Calculated properties

r²SCAN+rVV10 run on Br1 H1 O1 Sn1 (space group P212121) finished: atomic volume = 19 Å3/atom